Crystal & Symmetry & Case & Method & Remark & Result \\
\hline
one Ag atom on free-standing pristine monolayer 1T-ZrS2 & - & where it lands & r2SCAN+rVV10 & this method missed its lab check & atom–sheet distance, measured from the sheet's mid-plane 2.56 Å \\
diamond cubic Si & Fd-3m & Zn-vacancy complex (Zn_Si–V_Si), overall spin moment 0 μB when the defect charge is 0, 1 μB when it is -1 & r²SCAN & it has rearranged away from the named sites; the carrier changes its orbital on the way; from an extrapolated curve; such barriers missed their lab check, and real ones can be far lower & classical electron capture barrier at charge 0 from the configuration coordinate diagram 0.74 eV \\
CsCl-type NiAl bicrystal with Mo-for-Al substitution at its Σ5 (310)[001] symmetric tilt boundary & - & with 1.29 solute atoms per square nanometre & RPBE & not checked against measurements & segregation energy at the most favourable site relative to the corresponding bulk NiAl site, negative if bound -0.36 eV \\
bare Mo(110) & - & trimethylamine adsorbed, 1.12 nm² cell & r2SCAN+rVV10 & - & molecular adsorption energy (negative if bound) -1.35 eV \\